Simulation summary

According to GAM, trigonal Fe5Co7 (P3m1) has a DOS within ~0.4 eV of E_F of 1.109 states/eV per atom, an electron spin polarization in an energy window around E_F of -75.97 % and a maximum atom-resolved spin moment of 2.662 μB.
At the r2SCAN+D3(BJ) level, the point defect O_i⁰ in rhombohedral Sr4CaAl9 (R-3m) (28-atom cell) shows a DOS within ~0.4 eV of E_F of 0.377 states/eV per atom.
According to DFT (r2SCAN), the point defect Li_Cu in tetragonal Au3Cu2 (I4/mmm) (1 in 10) has a substitutional energy of -1.08 eV.
At the MGGAC level, the point defect V_Si⁰ in tetragonal SrAl3Si (I4mm) (45-atom cell) shows a DOS within ~0.4 eV of E_F of 0.287 states/eV per atom.
According to DFT-LDA, the (11-20) surface plane of trigonal Ti4CP2N (P-3m1) (4.7 Å film) has a DOS within ~0.2 eV of E_F of 0.532 states/eV per atom.
According to DFT (PBEsol), a neutral Pd vacancy (site 4 of 4) in TaPd9Ga2 (P4/mmm) (48-atom cell) (remark: doubtful: the cells may differ in a second way, such as a distortion that only some of them made, so their differences needn't come from the stated change) has a DOS within ~0.4 eV of E_F of 0.435 states/eV per atom.
At the HISS level, tetragonal YScN2 (I41/amd) shows a calculated electronic band gap of 1.54 eV.
At the DFT (r2SCAN) level, the point defect Co_V in orthorhombic Ca3VN3 (Cmcm) (1 in 4) (remark: doubtful) shows a total spin magnetic moment of the cell of 4 μB and a maximum atom-resolved spin moment of 2.424 μB.